Computed values

* aminated m-HfO$_2$(001) (3.8 μ-NH$_2$ and 3.8 μ-OH per nm²), reaction [C4H9S]* + HfCl4 → Cl* + [C4H9S]HfCl3 at a full inhibitor layer of butanethiol (bound by BuSH + NH2* → C4H9S* + NH3; 3.8 per nm²), less one molecule per cell,, 1.06 nm² supercell: rev-vdW-DF2//r2SCAN+rVV10 (remark: not checked against measurements; in the adsorbed product the ligand only bridges to the surface; the slab has a lower form) energy change of reaction from isolated reactants to adsorbed products -0.94 eV
* clean W(110), reaction C3H9Si* → CH3* + C2H6Si* at a full inhibitor layer of chlorotrimethylsilane (bound by SiMe3Cl → SiC3H9* + Cl*; 2.0 per nm²), 1.48 nm² supercell: r2SCAN+rVV10 (remark: this method missed its lab check on layers' densities and losses; the products may lie far above their lowest places) reaction energy ΔE, products in the adsorbed state 0.49 eV
* a-SiO$_2$ slab with 4.1 surface OH per nm², reaction C2F3O2* + H2O → CF3COOH + OH* at a full inhibitor layer of CF3COOH (bound by CF3COOH + OH* → C2O2F3* + H2O; 3.4 per nm²), 1.45 nm² supercell: ωB97M-V//r2SCAN+rVV10 (remark: r2SCAN+rVV10 missed its lab check on layers' densities and losses; one patch of a glass that a learned potential made; the slab has a lower form) energy change of reaction from isolated reactants to adsorbed products -0.38 eV, reaction energy between isolated reactants and isolated products 0.43 eV, reaction energy between isolated reactants and isolated products, surface annealed 0.06 eV, reaction energy for desorption of the gaseous product 0.81 eV
* Mo(110) with a (2×1) overlayer of 0.5 ML O in threefold hollow sites, reaction [C4H9S]* + MoCl5 → Cl* + [C4H9S]MoCl4* at a full inhibitor layer of butanethiol (bound by BuSH → C4H9S* + ½ H2; 5.0 per nm²), less one molecule per cell,, 1.82 nm² supercell: r2SCAN+rVV10 (remark: not checked against measurements; the reference layer relaxed to a lower form) energy change of reaction from isolated reactants to adsorbed products -1.72 eV, reaction energy between isolated reactants and isolated products 0.33 eV
* TiN(100) (clean surface), reaction 2 C2H5S* → C4H10S* + S* at a full inhibitor layer of ethanethiol (bound by EtSH → C2H5S* + ½ H2; 5.0 per nm²), 1.78 nm² supercell: r2SCAN+rVV10 (remark: this method missed its lab check on layers' densities and losses; other bonds change too; the products may lie far above their lowest places) reaction energy ΔE, products in the adsorbed state 0.15 eV
* clean Ru(0001), reaction NiCp2 → C10H9Ni* + H* (by C-H scission; NiCp2 = bis(cyclopentadienyl)nickel) at a full inhibitor layer of aniline (bound by aniline → C6H6N* + ½ H2; 1.9 per nm²), less one molecule per cell,, 1.57 nm² supercell: rev-vdW-DF2//r2SCAN+rVV10 (remark: not checked against measurements) energy change of reaction from isolated reactants to adsorbed products -3.53 eV
* Si(100)-(2×1), with one H on each dimer atom, carrying the product of Si-H* + Ru(C6H6)(chd) → Si-Ru(C6H6)(chd·H)*, reaction Ru(C6H6)(chd·H)* + H2 → RuH(C6H6)* + chd·H2, 1.18 nm² cell: rev-vdW-DF2//r2SCAN+rVV10 (remark: not checked against measurements; the gaseous product is hardly bound there) energy change of reaction from isolated reactants to adsorbed products 0.39 eV
* amorphous MoO3 with 4.1 OH per nm² (a model of molybdenum's native oxide), reaction O-[C4H12NSi]* + Hf(NMe2)4 → O-Hf(NMe2)3* + [C4H12NSi]NMe2 (Hf(NMe2)4 = tetrakis(dimethylamido)hafnium) at a full inhibitor layer of bis(dimethylamino)dimethylsilane (bound by SiMe2(NMe2)2 + H* → SiC4H12N* + C2H7N; 2.0 per nm²), less one molecule per cell,, 1.46 nm² cell: rev-vdW-DF2//r2SCAN+rVV10 (remark: not checked against measurements; its electronic state is in doubt; may be too low, as electrons probably enter the slab's coarsely sampled conduction band; one patch of a glass that a learned potential made) energy change of reaction from isolated reactants to adsorbed products -0.91 eV
* amorphous Si$_3$N$_4$ with 4.3 NH$_2$ and 4.3 NH per 100 Å² of surface, reaction N-H* + Ir(MeCp)(chd) → N-Ir(MeCp)(chd·H)* (Ir(MeCp)(chd) = (1,3-cyclohexadiene)(methylcyclopentadienyl)iridium), 1.16 nm² supercell: HSE06-D3(BJ)//r2SCAN+rVV10 (remark: not checked against measurements; its edge-sharing tetrahedra may be unusually reactive; one patch of a glass that a learned potential made; the slab has a lower form) E(adsorbed products) − E(separated reactants), with the surface annealed 0.01 eV